Heusler FeCo2Ge (Fm-3m) (uniaxial [110] strain of +2.4%) was studied in MS-PBEl, where its average volume per atom equals 11.7 Å^3/atom.
Ta2VNi intermetallic (P4/mmm) was studied in r2SCAN, where its lowest ω_opt(Γ) (< 0 if imaginary) equals 100.9 cm⁻¹.
Within r2SCAN, L1₁-ordered PtCu (pressurized to 3 GPa) is found to have an electronic density of states near the Fermi level (within about 0.2 eV) of 0.387 states/eV per atom and an average vF of 8.059 10⁵ m/s.
Within PBEsol, ordered Sn0.4Si0.1Ge0.5 (Imm2) (remark: without LO-TO splitting) is found to have a highest optical phonon frequency at Γ of 344 cm⁻¹.
HgTl2PbBr4 (mercury thallium lead bromide) (C2/m) was studied in r2SCAN, where its average volume per atom equals 34.5 Å^3/atom.
CoFe2Cu2 intermetallic (P2/m) was studied in MS-B86bl, where its electronic density of states near the Fermi level (within about 0.4 eV) equals 0.659 states/eV per atom, its spin polarization ratio near the Fermi energy equals -52.48 % and its largest local magnetic moment (spin contribution) equals 2.749 μ_B.
Within rVV10, Te2P2S (R-3m) is found to have a lowest ω_opt(Γ) (< 0 if imaginary) of -73.06 cm⁻¹.
TiCu3 intermetallic (Pmmn) (ε = -1.5% along [100], all other strain components zero) was studied in SG4, where its electronic density of states near the Fermi level (within about 0.2 eV) equals 0.648 states/eV per atom, its strain energy per atom equals 2.883 meV atom⁻¹ and its axial stress under uniaxial loading (tensile positive) equals -4.620 GPa.
CaZn2Al2 (I4/mmm) was studied in HSE06, where its electronic density of states near the Fermi level (within about 0.2 eV) equals 0.294 states/eV per atom.
Within PBEsol, ordered HgTe0.5S0.5 (P-4m2) is found to have a ρ of 7.790 g cm⁻³, a mean nearest-neighbour distance of 2.642 Å, an average bond length from Te to its 4 closest atoms of 2.789 Å and an average bond length from S to its 4 closest atoms of 2.594 Å.
Within optPBE-vdW, Cr2MoFe6Si3 (chromium molybdenum iron silicide) (Immm) (remark: doubtful: it includes the strain energy of another functional's geometry) is found to have a formation energy of -0.17 eV/atom.
Y2Rh2Cu intermetallic (Immm) was studied in r2SCAN, where its formation energy equals -0.70 eV/atom.
Within HSE06, Mg3PBr3 (Pm-3m) is found to have an electron effective mass of 0.30 m₀.
Ag2ZnSiS4 (Pmn21) (+1% biaxial strain in the (001) plane) was studied in r2SCAN, where its maximum first-shell bond length around sulfur equals 2.592 Å and its strain component in the direction normal to (001) equals -0.767 %.
Ti3Mn2Fe intermetallic (P4/mmm) (+3% isotropic strain within the (001) plane) was studied in PBEsol (remark: without LO-TO splitting), where its highest optical phonon frequency at Γ equals 332 cm⁻¹.
MgLa2O4 (Cmce) was studied in HSE06, where its unit cell dimension a equals 5.503 Å, its unit cell dimension b equals 12.41 Å, its c equals 5.612 Å, its ρ equals 6.345 g cm⁻³ and its mean nearest-neighbour distance equals 2.150 Å.